Relaxed structures from a DFT study of Mo((CH3)3CN)2(N(CH3)2)2 adsorbed on Mo(321) precovered with 1.8 (CH3)3CN per nm²

They can include metastable forms and reference structures, such as a clean host or a free molecule. Learned potentials proposed many of the starting structures, and made any amorphous part.

A slab (C12H27Mo99N3), relaxed in rev-vdW-DF2 with the first 45 atoms held:
141
Lattice="13.6343 0 0 -5.9991 12.2436 0 0 0 27.5" pbc="T T F"
Mo 0 0 6
Mo 2.363 1.36 6
Mo 4.727 2.721 6
Mo 7.09 4.081 6
Mo 9.453 5.442 6
Mo -1.818 6.802 6
Mo 0.545 8.162 6
Mo 2.909 9.523 6
Mo 5.272 10.883 6
Mo 9.271 0.291 6.841
Mo 11.635 1.652 6.841
Mo 0.364 3.012 6.841
Mo 2.727 4.373 6.841
Mo 5.09 5.733 6.841
Mo 7.453 7.093 6.841
Mo -3.818 8.454 6.841
Mo -1.454 9.814 6.841
Mo 0.909 11.175 6.841
Mo 4.908 0.583 7.683
Mo 7.272 1.943 7.683
Mo 9.635 3.304 7.683
Mo -1.636 4.664 7.683
Mo 0.727 6.025 7.683
Mo 3.09 7.385 7.683
Mo 5.454 8.745 7.683
Mo 7.817 10.106 7.683
Mo -3.454 11.466 7.683
Mo 0.545 0.875 8.525
Mo 2.909 2.235 8.525
Mo 5.272 3.595 8.525
Mo 7.635 4.956 8.525
Mo 9.998 6.316 8.525
Mo -1.272 7.677 8.525
Mo 1.091 9.037 8.525
Mo 3.454 10.397 8.525
Mo 5.817 11.758 8.525
Mo 9.817 1.166 9.366
Mo 12.18 2.526 9.366
Mo 0.909 3.887 9.366
Mo 3.272 5.247 9.366
Mo 5.636 6.608 9.366
Mo 7.999 7.968 9.366
Mo -3.272 9.328 9.366
Mo -0.909 10.689 9.366
Mo 1.454 12.049 9.366
Mo 3.106 0.118 10.224
Mo 5.465 1.471 10.22
Mo 7.834 2.835 10.222
Mo 10.192 4.196 10.22
Mo -1.071 5.55 10.225
Mo 1.283 6.916 10.224
Mo 3.645 8.271 10.213
Mo 6.008 9.641 10.215
Mo -5.263 10.995 10.211
Mo 4.035 11.292 11.044
Mo 12.383 0.414 11.075
Mo 1.135 1.78 11.053
Mo 3.475 3.133 11.075
Mo 5.855 4.498 11.064
Mo 8.204 5.859 11.066
Mo -3.052 7.215 11.075
Mo -0.695 8.567 11.059
Mo 1.657 9.926 11.077
Mo 8.018 0.686 11.905
Mo 10.377 2.058 11.916
Mo -0.88 3.417 11.907
Mo 1.482 4.782 11.93
Mo 3.86 6.159 11.899
Mo 6.212 7.518 11.905
Mo 8.565 8.875 11.897
Mo -2.71 10.21 11.903
Mo -0.348 11.569 11.918
Mo -4.718 11.913 12.746
Mo 3.662 0.991 12.8
Mo 6.024 2.37 12.764
Mo 8.396 3.692 12.801
Mo 10.739 5.109 12.764
Mo -0.51 6.436 12.8
Mo 1.832 7.819 12.78
Mo 4.201 9.165 12.76
Mo 6.546 10.526 12.774
Mo 12.966 1.262 13.465
Mo 4.071 3.974 13.467
Mo 6.368 5.324 13.491
Mo 8.691 6.677 13.492
Mo -2.58 8.047 13.477
Mo 2.23 10.772 13.458
Mo 1.648 2.623 13.589
Mo -0.214 9.404 13.568
Mo 4.535 12.131 13.566
Mo 6.209 0.082 14.245
Mo 10.945 2.846 14.226
Mo 2.085 5.569 14.234
Mo 4.358 6.969 14.213
Mo 6.734 8.333 14.218
Mo -4.577 9.707 14.217
Mo 8.43 1.458 14.273
Mo -0.461 4.211 14.271
Mo -2.336 11.008 14.261
N 10.241 1.159 15.286
N 1.33 3.937 15.306
N -0.583 10.671 15.299
H 6.309 11.832 16.25
H 2.901 1.911 16.328
H 0.85 8.535 16.294
H 12.668 1.327 16.411
H 1.182 1.484 16.492
H 1.768 10.046 16.473
H 3.974 10.989 16.536
H -1.629 8.485 16.592
C 10.571 0.831 16.699
C 1.611 3.618 16.734
H 3.703 4.251 16.681
C -0.39 10.277 16.721
C 12.064 0.499 16.82
C 1.977 2.135 16.886
C 0.911 9.477 16.864
H 2.562 5.548 17.145
H -2.523 9.948 17.084
H 2.675 12.083 17.083
H 10.796 2.941 17.231
H -0.512 3.374 17.176
C 2.782 4.47 17.245
C -1.566 9.408 17.189
C 3.751 11.868 17.163
H 0.478 12.219 17.222
H 9.153 2.297 17.475
C 0.35 3.953 17.543
H 0.109 5.025 17.455
H -1.283 12.117 17.478
C 10.225 2.056 17.561
C -0.337 11.559 17.567
H 12.355 0.347 17.872
H 2.141 1.884 17.947
H 1.106 9.234 17.922
H -1.444 9.134 18.249
H 3.98 11.619 18.211
H 2.974 4.263 18.311
H 10.457 1.871 18.622
H 0.49 3.715 18.61
H -0.166 11.326 18.629

A slab (C12H27Mo99N3), relaxed in rev-vdW-DF2 with the first 45 atoms held:
141
Lattice="13.6343 0 0 -5.9991 12.2436 0 0 0 27.5" pbc="T T F"
Mo 0 0 6
Mo 2.363 1.36 6
Mo 4.727 2.721 6
Mo 7.09 4.081 6
Mo 9.453 5.442 6
Mo -1.818 6.802 6
Mo 0.545 8.162 6
Mo 2.909 9.523 6
Mo 5.272 10.883 6
Mo 9.271 0.291 6.841
Mo 11.635 1.652 6.841
Mo 0.364 3.012 6.841
Mo 2.727 4.373 6.841
Mo 5.09 5.733 6.841
Mo 7.453 7.093 6.841
Mo -3.818 8.454 6.841
Mo -1.454 9.814 6.841
Mo 0.909 11.175 6.841
Mo 4.908 0.583 7.683
Mo 7.272 1.943 7.683
Mo 9.635 3.304 7.683
Mo -1.636 4.664 7.683
Mo 0.727 6.025 7.683
Mo 3.09 7.385 7.683
Mo 5.454 8.745 7.683
Mo 7.817 10.106 7.683
Mo -3.454 11.466 7.683
Mo 0.545 0.875 8.525
Mo 2.909 2.235 8.525
Mo 5.272 3.595 8.525
Mo 7.635 4.956 8.525
Mo 9.998 6.316 8.525
Mo -1.272 7.677 8.525
Mo 1.091 9.037 8.525
Mo 3.454 10.397 8.525
Mo 5.817 11.758 8.525
Mo 9.817 1.166 9.366
Mo 12.18 2.526 9.366
Mo 0.909 3.887 9.366
Mo 3.272 5.247 9.366
Mo 5.636 6.608 9.366
Mo 7.999 7.968 9.366
Mo -3.272 9.328 9.366
Mo -0.909 10.689 9.366
Mo 1.454 12.049 9.366
Mo 3.086 0.102 10.227
Mo 5.465 1.473 10.213
Mo 7.823 2.836 10.216
Mo 10.197 4.196 10.201
Mo -1.096 5.547 10.213
Mo 1.288 6.904 10.22
Mo 3.643 8.274 10.212
Mo 6.016 9.64 10.21
Mo -5.26 11.001 10.201
Mo 12.398 0.416 11.078
Mo 1.121 1.776 11.099
Mo 3.484 3.129 11.07
Mo 5.842 4.492 11.07
Mo 8.222 5.862 11.068
Mo -3.062 7.225 11.087
Mo -0.696 8.583 11.074
Mo 1.664 9.931 11.062
Mo 4.03 11.303 11.06
Mo 8.025 0.699 11.894
Mo 10.367 2.089 11.886
Mo -0.875 3.437 11.917
Mo 1.489 4.77 11.884
Mo 3.841 6.132 11.915
Mo 6.199 7.528 11.88
Mo 8.589 8.895 11.907
Mo -2.684 10.26 11.881
Mo -0.324 11.589 11.899
Mo 3.719 1.009 12.746
Mo 8.378 3.708 12.746
Mo -0.46 6.444 12.74
Mo 6.544 10.512 12.747
Mo 6.017 2.361 12.79
Mo 10.738 5.09 12.848
Mo 1.87 7.778 12.793
Mo 4.196 9.171 12.761
Mo -4.705 11.882 12.878
Mo 12.796 1.28 13.543
Mo 6.43 5.329 13.458
Mo 8.645 6.728 13.544
Mo -2.53 7.997 13.549
Mo -0.22 9.398 13.498
Mo 2.165 10.749 13.482
Mo 4.514 12.115 13.48
Mo 1.628 2.568 13.566
Mo 3.993 3.951 13.578
Mo 6.222 0.153 14.232
Mo 8.531 1.495 14.223
Mo 10.855 2.804 14.228
Mo 4.441 6.905 14.223
Mo 6.672 8.334 14.211
Mo -4.521 9.663 14.207
Mo -2.12 11.05 14.223
Mo -0.336 4.326 14.255
Mo 1.915 5.519 14.274
N 0.89 0.878 14.605
N 10.386 6.324 14.601
N 3.685 5.301 15.32
H -0.893 6.121 15.848
H 3.215 0.839 15.905
H 9.564 4.111 15.995
H -1.642 4.423 16.007
H 7.899 10.78 15.957
C 1.039 0.596 16.062
C 10.562 6.066 16.057
H -3.374 11.351 16.055
C -1.67 5.502 16.343
H 6.668 11.999 16.281
C 2.481 0.173 16.39
H 5.172 3.248 16.387
H 8.492 5.463 16.374
H 1.318 2.709 16.55
H -2.443 8.103 16.544
C 7.714 11.733 16.503
H 3.434 2.902 16.556
C 9.507 5.072 16.551
H 9.425 7.828 16.636
H -0.361 2.135 16.689
H 6.043 5.58 16.701
C 3.94 5.007 16.757
C -3.221 7.381 16.843
C 0.692 1.861 16.868
C 4.258 3.519 16.941
H 4.943 6.914 17.15
H 1.807 4.821 17.189
C 5.131 5.832 17.265
H -1.444 5.466 17.42
H 2.463 6.465 17.43
H 2.673 0.161 17.474
C 2.68 5.391 17.549
H 9.637 4.861 17.624
H 7.822 11.53 17.581
H 0.838 1.694 17.947
H -3.139 7.199 17.926
H 4.409 3.279 18.006
H 5.314 5.63 18.332
H 2.809 5.178 18.623

A slab (C12H27Mo99N3), relaxed in rev-vdW-DF2 with the first 45 atoms held:
141
Lattice="13.6343 0 0 -5.9991 12.2436 0 0 0 27.5" pbc="T T F"
Mo 0 0 6
Mo 2.363 1.36 6
Mo 4.727 2.721 6
Mo 7.09 4.081 6
Mo 9.453 5.442 6
Mo -1.818 6.802 6
Mo 0.545 8.162 6
Mo 2.909 9.523 6
Mo 5.272 10.883 6
Mo 9.271 0.291 6.841
Mo 11.635 1.652 6.841
Mo 0.364 3.012 6.841
Mo 2.727 4.373 6.841
Mo 5.09 5.733 6.841
Mo 7.453 7.093 6.841
Mo -3.818 8.454 6.841
Mo -1.454 9.814 6.841
Mo 0.909 11.175 6.841
Mo 4.908 0.583 7.683
Mo 7.272 1.943 7.683
Mo 9.635 3.304 7.683
Mo -1.636 4.664 7.683
Mo 0.727 6.025 7.683
Mo 3.09 7.385 7.683
Mo 5.454 8.745 7.683
Mo 7.817 10.106 7.683
Mo -3.454 11.466 7.683
Mo 0.545 0.875 8.525
Mo 2.909 2.235 8.525
Mo 5.272 3.595 8.525
Mo 7.635 4.956 8.525
Mo 9.998 6.316 8.525
Mo -1.272 7.677 8.525
Mo 1.091 9.037 8.525
Mo 3.454 10.397 8.525
Mo 5.817 11.758 8.525
Mo 9.817 1.166 9.366
Mo 12.18 2.526 9.366
Mo 0.909 3.887 9.366
Mo 3.272 5.247 9.366
Mo 5.636 6.608 9.366
Mo 7.999 7.968 9.366
Mo -3.272 9.328 9.366
Mo -0.909 10.689 9.366
Mo 1.454 12.049 9.366
Mo 3.107 0.118 10.224
Mo 5.465 1.471 10.22
Mo 7.835 2.835 10.222
Mo 10.192 4.196 10.22
Mo -1.071 5.55 10.224
Mo 1.283 6.917 10.223
Mo 3.645 8.273 10.214
Mo 6.006 9.641 10.216
Mo -5.263 10.993 10.211
Mo 1.135 1.777 11.046
Mo 12.38 0.413 11.076
Mo 3.475 3.133 11.076
Mo 5.853 4.498 11.066
Mo 8.204 5.858 11.066
Mo -3.052 7.215 11.075
Mo -0.695 8.567 11.056
Mo 1.658 9.927 11.077
Mo 4.036 11.295 11.051
Mo 8.018 0.686 11.907
Mo 10.377 2.058 11.921
Mo -0.877 3.421 11.902
Mo 1.482 4.783 11.923
Mo 3.858 6.158 11.902
Mo 6.211 7.519 11.905
Mo 8.564 8.873 11.898
Mo -2.711 10.208 11.904
Mo -0.348 11.569 11.918
Mo -4.719 11.91 12.743
Mo 3.662 0.986 12.802
Mo 6.021 2.372 12.762
Mo 8.394 3.695 12.798
Mo 10.744 5.104 12.767
Mo -0.508 6.436 12.8
Mo 1.833 7.826 12.777
Mo 4.201 9.165 12.765
Mo 6.544 10.528 12.774
Mo 12.963 1.265 13.454
Mo 4.072 3.968 13.48
Mo 6.365 5.326 13.488
Mo 8.692 6.676 13.491
Mo -2.582 8.043 13.478
Mo 2.231 10.775 13.462
Mo 1.65 2.613 13.568
Mo -0.214 9.401 13.562
Mo 4.531 12.141 13.59
Mo 6.201 0.078 14.242
Mo 10.959 2.854 14.233
Mo 2.082 5.574 14.226
Mo 4.349 6.967 14.218
Mo 6.733 8.332 14.216
Mo -4.578 9.708 14.219
Mo 8.421 1.471 14.27
Mo -0.442 4.209 14.269
Mo -2.339 11.002 14.264
N 10.217 1.201 15.302
N 1.364 3.91 15.288
N -0.581 10.656 15.293
H 3.809 3.139 16.225
H 1.958 1.414 16.282
H 0.939 8.564 16.28
H 12.491 0.121 16.375
H 1.794 10.11 16.446
H 5.202 11.144 16.418
H -1.529 8.408 16.556
C 10.497 0.939 16.74
C 1.714 3.545 16.688
C -0.372 10.254 16.71
H 0.309 1.876 16.763
H 3.5 4.81 16.786
C 0.962 9.509 16.848
C 1.374 2.071 16.949
H 11.903 2.602 16.892
C 3.216 3.754 16.928
C 5.555 12.082 16.88
H 2.826 11.816 16.971
H -2.488 9.823 17.067
C -1.508 9.325 17.166
H 0.406 12.225 17.235
H 8.425 1.279 17.323
H 10.219 3.026 17.318
C 9.2 0.499 17.424
C 10.988 2.24 17.393
H -0.175 4.332 17.455
H 1.161 5.512 17.451
H -1.351 12.042 17.48
C 0.907 4.455 17.627
C -0.38 11.528 17.568
H 1.176 9.279 17.904
H 5.775 11.886 17.942
H 1.604 1.799 17.992
H 3.494 3.457 17.953
H -1.372 9.042 18.221
H 9.363 0.322 18.5
H 11.225 2.086 18.458
H -0.205 11.292 18.63
H 1.118 4.215 18.681

A slab (C12H27Mo99N3), relaxed in rev-vdW-DF2 with the first 45 atoms held:
141
Lattice="13.6343 0 0 -5.9991 12.2436 0 0 0 27.5" pbc="T T F"
Mo 0 0 6
Mo 2.363 1.36 6
Mo 4.727 2.721 6
Mo 7.09 4.081 6
Mo 9.453 5.442 6
Mo -1.818 6.802 6
Mo 0.545 8.162 6
Mo 2.909 9.523 6
Mo 5.272 10.883 6
Mo 9.271 0.291 6.841
Mo 11.635 1.652 6.841
Mo 0.364 3.012 6.841
Mo 2.727 4.373 6.841
Mo 5.09 5.733 6.841
Mo 7.453 7.093 6.841
Mo -3.818 8.454 6.841
Mo -1.454 9.814 6.841
Mo 0.909 11.175 6.841
Mo 4.908 0.583 7.683
Mo 7.272 1.943 7.683
Mo 9.635 3.304 7.683
Mo -1.636 4.664 7.683
Mo 0.727 6.025 7.683
Mo 3.09 7.385 7.683
Mo 5.454 8.745 7.683
Mo 7.817 10.106 7.683
Mo -3.454 11.466 7.683
Mo 0.545 0.875 8.525
Mo 2.909 2.235 8.525
Mo 5.272 3.595 8.525
Mo 7.635 4.956 8.525
Mo 9.998 6.316 8.525
Mo -1.272 7.677 8.525
Mo 1.091 9.037 8.525
Mo 3.454 10.397 8.525
Mo 5.817 11.758 8.525
Mo 9.817 1.166 9.366
Mo 12.18 2.526 9.366
Mo 0.909 3.887 9.366
Mo 3.272 5.247 9.366
Mo 5.636 6.608 9.366
Mo 7.999 7.968 9.366
Mo -3.272 9.328 9.366
Mo -0.909 10.689 9.366
Mo 1.454 12.049 9.366
Mo 3.11 0.108 10.221
Mo 5.461 1.474 10.218
Mo 7.826 2.832 10.206
Mo 10.184 4.201 10.204
Mo -1.081 5.551 10.211
Mo 1.291 6.916 10.229
Mo 3.649 8.275 10.228
Mo 6.015 9.639 10.204
Mo -5.273 10.987 10.218
Mo 12.388 0.418 11.092
Mo 1.124 1.781 11.078
Mo 3.487 3.126 11.054
Mo 5.84 4.489 11.071
Mo 8.208 5.865 11.061
Mo -3.059 7.224 11.063
Mo -0.683 8.568 11.055
Mo 1.664 9.934 11.076
Mo 4.036 11.295 11.076
Mo 8.022 0.718 11.891
Mo 10.404 2.073 11.91
Mo -0.886 3.455 11.88
Mo 1.478 4.769 11.906
Mo 3.843 6.127 11.922
Mo 6.204 7.53 11.897
Mo 8.566 8.886 11.907
Mo -2.694 10.201 11.899
Mo -0.341 11.577 11.918
Mo -4.65 11.889 12.735
Mo 3.683 0.999 12.8
Mo 6.012 2.384 12.774
Mo 8.38 3.704 12.751
Mo 10.741 5.079 12.767
Mo -0.537 6.473 12.755
Mo 1.839 7.782 12.805
Mo 4.205 9.164 12.76
Mo 6.555 10.522 12.86
Mo 12.909 1.188 13.549
Mo 1.598 2.602 13.477
Mo 6.423 5.316 13.465
Mo 8.716 6.691 13.477
Mo -2.578 8.07 13.478
Mo 2.244 10.772 13.48
Mo 3.992 3.97 13.567
Mo -0.18 9.403 13.554
Mo 4.463 12.167 13.56
Mo 6.249 0.104 14.232
Mo 8.492 1.54 14.225
Mo 10.905 2.924 14.203
Mo -0.396 4.24 14.203
Mo 4.443 6.888 14.239
Mo 6.698 8.223 14.233
Mo 1.87 5.564 14.265
Mo -4.508 9.766 14.27
Mo -2.269 10.988 14.281
N 6.205 11.767 14.61
N 3.64 5.258 15.293
N -0.498 10.697 15.299
H -5.068 11.523 15.837
H 5.357 9.569 15.997
H 7.803 9.836 16.034
C 6.388 11.504 16.066
H 5.464 3.474 16.314
H -0.269 8.16 16.325
H 1.812 9.642 16.278
C 7.783 10.92 16.347
H 4.309 10.936 16.399
H -0.588 1.29 16.543
H 2.997 2.936 16.591
H 6.051 5.14 16.56
C 5.319 10.525 16.562
H 11.28 1.04 16.653
C 3.884 4.924 16.723
C -0.218 10.31 16.708
C 12.262 0.578 16.85
H -1.84 8.849 16.799
H 1.702 11.348 16.805
C 5.313 4.394 16.903
C -0.755 8.898 16.985
C 1.295 10.336 16.966
H 1.844 4.212 17.06
C 2.881 3.857 17.186
H 4.414 6.982 17.224
H 5.449 0.102 17.427
H 2.677 6.612 17.411
H 8.017 10.902 17.422
H -2.01 11.319 17.438
C 3.694 6.209 17.546
H 5.455 10.306 17.633
C -0.923 11.326 17.621
H 12.353 0.397 17.932
H 5.514 4.17 17.963
H -0.563 8.611 18.03
H 1.522 10.029 18
H 3.039 3.614 18.249
H 3.856 6.017 18.619
H -0.75 11.086 18.682

A slab (C24H57Mo100N7), relaxed in rev-vdW-DF2 with the first 45 atoms held:
188
Lattice="13.6343 0 0 -5.9991 12.2436 0 0 0 27.5" pbc="T T F"
Mo 0 0 6
Mo 2.363 1.36 6
Mo 4.727 2.721 6
Mo 7.09 4.081 6
Mo 9.453 5.442 6
Mo -1.818 6.802 6
Mo 0.545 8.162 6
Mo 2.909 9.523 6
Mo 5.272 10.883 6
Mo 9.271 0.291 6.841
Mo 11.635 1.652 6.841
Mo 0.364 3.012 6.841
Mo 2.727 4.373 6.841
Mo 5.09 5.733 6.841
Mo 7.453 7.093 6.841
Mo -3.818 8.454 6.841
Mo -1.454 9.814 6.841
Mo 0.909 11.175 6.841
Mo 4.908 0.583 7.683
Mo 7.272 1.943 7.683
Mo 9.635 3.304 7.683
Mo -1.636 4.664 7.683
Mo 0.727 6.025 7.683
Mo 3.09 7.385 7.683
Mo 5.454 8.745 7.683
Mo 7.817 10.106 7.683
Mo -3.454 11.466 7.683
Mo 0.545 0.875 8.525
Mo 2.909 2.235 8.525
Mo 5.272 3.595 8.525
Mo 7.635 4.956 8.525
Mo 9.998 6.316 8.525
Mo -1.272 7.677 8.525
Mo 1.091 9.037 8.525
Mo 3.454 10.397 8.525
Mo 5.817 11.758 8.525
Mo 9.817 1.166 9.366
Mo 12.18 2.526 9.366
Mo 0.909 3.887 9.366
Mo 3.272 5.247 9.366
Mo 5.636 6.608 9.366
Mo 7.999 7.968 9.366
Mo -3.272 9.328 9.366
Mo -0.909 10.689 9.366
Mo 1.454 12.049 9.366
Mo 3.103 0.111 10.23
Mo 5.46 1.456 10.221
Mo 7.815 2.829 10.214
Mo 10.185 4.2 10.199
Mo -1.083 5.562 10.222
Mo 1.281 6.917 10.221
Mo 3.645 8.275 10.221
Mo 5.993 9.651 10.21
Mo -5.26 11.002 10.21
Mo 5.842 4.49 11.032
Mo 12.373 0.421 11.07
Mo 1.125 1.775 11.058
Mo 3.48 3.119 11.067
Mo 8.191 5.842 11.074
Mo -3.052 7.235 11.066
Mo -0.703 8.585 11.054
Mo 1.664 9.946 11.051
Mo 3.985 11.299 11.085
Mo 8.547 8.854 11.84
Mo 7.996 0.69 11.933
Mo 10.346 2.084 11.9
Mo -0.919 3.398 11.905
Mo 1.46 4.758 11.905
Mo 3.843 6.122 11.873
Mo 6.188 7.494 11.895
Mo -2.715 10.24 11.922
Mo -0.322 11.562 11.902
Mo 8.359 3.765 12.739
Mo 1.831 7.795 12.709
Mo 4.197 9.12 12.74
Mo 6.589 10.525 12.697
Mo 3.683 0.988 12.802
Mo 6.011 2.345 12.762
Mo 10.72 5.097 12.763
Mo -0.521 6.407 12.77
Mo -4.703 11.867 12.756
Mo 4.049 3.974 13.447
Mo -2.538 8.083 13.448
Mo 12.896 1.297 13.454
Mo 8.77 6.757 13.461
Mo -0.185 9.435 13.489
Mo 1.631 2.623 13.567
Mo 6.348 5.374 13.579
Mo 4.568 12.134 13.592
Mo 2.199 10.697 13.743
Mo 2.035 5.517 14.211
Mo 6.84 8.359 14.219
Mo 8.476 1.577 14.282
Mo 10.845 2.993 14.275
Mo -0.519 4.228 14.261
Mo 4.29 6.911 14.269
Mo -4.544 9.713 14.33
Mo 6.159 0.204 14.407
Mo -2.155 11.058 14.36
N 1.197 3.964 15.338
N 6.111 6.688 15.311
H 2.589 7.572 15.47
N 5.296 11.503 15.6
H 7.368 11.95 15.618
H 12.264 1.135 15.744
H 4.835 9.462 15.662
H 6.631 9.871 15.717
N 2.513 10.291 15.668
H 0.415 8.464 15.796
N -3.391 10.418 15.813
H 8.023 4.868 15.882
C 12.41 0.078 16.049
N 7.315 0.821 16.035
H 5.162 2.494 16.016
Mo 3.189 12.132 15.981
H 8.705 6.494 16.084
C 5.576 10.168 16.05
H 9.627 3.097 16.225
H 4.674 0.811 16.331
H 1.944 1.638 16.471
H 11.411 2.74 16.467
C 8.021 5.749 16.542
C 2.907 7.947 16.49
H 3.998 8.012 16.598
H 3.464 3.733 16.735
H 5.456 4.524 16.745
C 6.619 6.357 16.673
C 0.698 9.036 16.706
C 2.21 9.298 16.709
H 0.146 9.983 16.697
C 5.167 1.701 16.783
H 0.211 1.829 16.827
C 1.311 3.698 16.795
C 10.377 2.635 16.926
H 7.355 3.385 16.903
H -3.923 8.081 17.047
C 1.211 2.198 17.078
H -0.805 4.151 17.142
H 2.727 5.29 17.141
H 7.412 8.334 17.095
H -2.179 8.403 17.104
H 12.526 0.068 17.15
N 10.025 1.284 17.235
C 6.601 1.388 17.21
H 2.542 7.228 17.237
H 5.625 10.116 17.157
C 2.653 4.207 17.297
H 0.283 5.543 17.349
C -3.414 10.19 17.269
C 5.628 5.419 17.352
H 8.036 10.111 17.354
C 0.185 4.458 17.517
H 8.443 5.47 17.523
H 4.672 5.941 17.477
C -3.152 8.695 17.529
H -1.365 10.822 17.498
H 4.543 2.014 17.634
C 6.743 7.599 17.56
H 0.387 8.438 17.58
C 7.253 2.667 17.72
H 5.765 8.063 17.748
H -4.901 11.698 17.737
H 10.411 3.306 17.81
C -4.766 10.615 17.858
H -2.555 12.09 17.876
C -2.336 11.017 17.963
H 1.403 1.99 18.144
H 8.239 2.455 18.143
C 2.662 9.79 18.098
H 3.757 9.89 18.138
H 0.292 11.64 18.081
H 5.984 5.12 18.35
C 6.605 0.4 18.384
H 2.792 4 18.372
H 2.203 10.751 18.354
H 6.628 3.111 18.508
H 7.175 7.322 18.535
C 10.451 0.896 18.567
H 0.213 4.266 18.602
H -3.148 8.479 18.611
H 11.531 1.085 18.739
H 4.275 12.067 18.74
H 7.613 0.342 18.821
H 2.367 9.063 18.872
H -4.812 10.374 18.932
H -2.27 10.762 19.033
H 5.923 0.749 19.176
H 9.9 1.455 19.353

A slab (C24H57Mo100N7), relaxed in rev-vdW-DF2 with the first 45 atoms held:
188
Lattice="13.6343 0 0 -5.9991 12.2436 0 0 0 27.5" pbc="T T F"
Mo 0 0 6
Mo 2.363 1.36 6
Mo 4.727 2.721 6
Mo 7.09 4.081 6
Mo 9.453 5.442 6
Mo -1.818 6.802 6
Mo 0.545 8.162 6
Mo 2.909 9.523 6
Mo 5.272 10.883 6
Mo 9.271 0.291 6.841
Mo 11.635 1.652 6.841
Mo 0.364 3.012 6.841
Mo 2.727 4.373 6.841
Mo 5.09 5.733 6.841
Mo 7.453 7.093 6.841
Mo -3.818 8.454 6.841
Mo -1.454 9.814 6.841
Mo 0.909 11.175 6.841
Mo 4.908 0.583 7.683
Mo 7.272 1.943 7.683
Mo 9.635 3.304 7.683
Mo -1.636 4.664 7.683
Mo 0.727 6.025 7.683
Mo 3.09 7.385 7.683
Mo 5.454 8.745 7.683
Mo 7.817 10.106 7.683
Mo -3.454 11.466 7.683
Mo 0.545 0.875 8.525
Mo 2.909 2.235 8.525
Mo 5.272 3.595 8.525
Mo 7.635 4.956 8.525
Mo 9.998 6.316 8.525
Mo -1.272 7.677 8.525
Mo 1.091 9.037 8.525
Mo 3.454 10.397 8.525
Mo 5.817 11.758 8.525
Mo 9.817 1.166 9.366
Mo 12.18 2.526 9.366
Mo 0.909 3.887 9.366
Mo 3.272 5.247 9.366
Mo 5.636 6.608 9.366
Mo 7.999 7.968 9.366
Mo -3.272 9.328 9.366
Mo -0.909 10.689 9.366
Mo 1.454 12.049 9.366
Mo 3.1 0.112 10.24
Mo 5.45 1.475 10.22
Mo 7.827 2.837 10.214
Mo 10.186 4.2 10.226
Mo -1.09 5.554 10.234
Mo 1.265 6.92 10.216
Mo 3.636 8.28 10.201
Mo 6.003 9.647 10.204
Mo -5.253 10.989 10.214
Mo -0.715 8.57 11.037
Mo 12.405 0.422 11.064
Mo 1.144 1.767 11.062
Mo 3.478 3.128 11.085
Mo 5.849 4.487 11.06
Mo 8.204 5.872 11.057
Mo -3.09 7.222 11.099
Mo 1.646 9.922 11.068
Mo 4.031 11.307 11.066
Mo 6.198 7.488 11.843
Mo 7.989 0.685 11.852
Mo 10.365 2.06 11.912
Mo -0.896 3.409 11.908
Mo 1.466 4.777 11.91
Mo 3.822 6.139 11.857
Mo 8.533 8.874 11.873
Mo -2.73 10.216 11.936
Mo -0.354 11.571 11.922
Mo 8.397 3.691 12.744
Mo 1.82 7.826 12.745
Mo 4.187 9.127 12.729
Mo 6.597 10.512 12.73
Mo 3.684 0.967 12.848
Mo 6.057 2.361 12.766
Mo 10.723 5.1 12.763
Mo -0.529 6.436 12.783
Mo -4.695 11.894 12.807
Mo 6.356 5.359 13.424
Mo 12.911 1.262 13.471
Mo 4.056 3.959 13.464
Mo -2.595 8.114 13.471
Mo -0.199 9.423 13.544
Mo 2.249 10.79 13.456
Mo 4.553 12.14 13.45
Mo 1.639 2.613 13.575
Mo 8.686 6.742 13.71
Mo 2.062 5.579 14.205
Mo 4.285 6.949 14.22
Mo 6.665 8.317 14.211
Mo 6.304 0.142 14.251
Mo 8.53 1.497 14.339
Mo 10.922 2.864 14.33
Mo -0.467 4.2 14.273
Mo -4.551 9.768 14.412
Mo -2.191 11.024 14.361
N 1.338 3.96 15.298
N -0.327 10.659 15.316
H 2.037 9.378 15.684
N 9.771 2.145 15.796
H 8.744 4.25 15.929
N 9.019 6.353 15.871
H 2.175 0.004 16.017
H 10.94 5.462 16.039
H -2.697 7.242 16.039
H 7.244 5.199 16.069
H 0.002 8.04 16.176
H 4.469 9.91 16.215
H 6.136 10.523 16.232
H 3.438 2.502 16.284
N 5.947 8.409 16.262
H 2.198 11.056 16.321
C 8.308 5.162 16.364
C 10.393 6.355 16.404
H 3.964 7.609 16.364
H 3.797 4.237 16.467
N -4.676 9.742 16.455
C 1.755 10.063 16.51
H -2.411 11.208 16.539
H 5.32 6.398 16.573
Mo 8.017 8.071 16.585
C 5.473 9.753 16.645
C 0.226 10.168 16.615
H 1.022 1.678 16.658
C 1.687 3.735 16.724
C 4.998 7.433 16.788
C 3.182 3.407 16.861
H -1.433 8.79 16.912
C -0.334 8.774 16.93
C -3.337 11.736 16.865
H 11.62 0.689 17.033
H 4.092 12.024 16.957
H 1.956 5.869 17.123
C 9.842 1.915 17.247
H -0.216 2.811 17.219
H 7.576 11.939 17.199
H 7.898 0.952 17.332
C 0.856 2.574 17.269
H 0.297 5.278 17.406
H 2.191 9.664 17.442
H 0.045 12.187 17.43
C 10.611 0.603 17.465
H 11.543 3.258 17.459
C 1.364 5.019 17.509
H 8.363 5.118 17.465
H 10.389 6.364 17.513
C -4.283 10.715 17.501
H 3.004 0.253 17.584
H 7.842 2.699 17.659
H 5.422 9.851 17.747
C 8.426 1.781 17.826
C -0.1 11.146 17.76
H 3.457 3.243 17.917
H 4.861 7.537 17.88
H -0.001 8.431 17.925
C 10.592 3.047 17.968
H 10.006 3.972 17.986
C -5.532 11.437 18.023
H -1.129 11.041 18.116
H 1.12 2.353 18.316
N 7.841 7.537 18.292
H -2.728 9.422 18.339
H 10.699 0.366 18.539
H 7.419 10.72 18.498
H 1.594 4.895 18.58
H 0.566 10.961 18.618
C -3.592 10.011 18.676
H -5.251 12.196 18.769
H 8.458 1.577 18.909
H 10.81 2.759 19.009
H 7.047 4.994 19.049
H 5.628 6.064 19.148
H -4.296 9.327 19.162
H -3.246 10.753 19.413
C 6.598 5.828 19.606
C 7.531 7.057 19.623
H 9.335 5.833 19.77
H 5.916 8.498 19.923
C 8.851 6.657 20.316
H 9.549 7.503 20.354
C 6.853 8.194 20.413
H 7.509 9.073 20.475
H 6.413 5.488 20.637
H 8.652 6.319 21.345
H 6.616 7.862 21.436
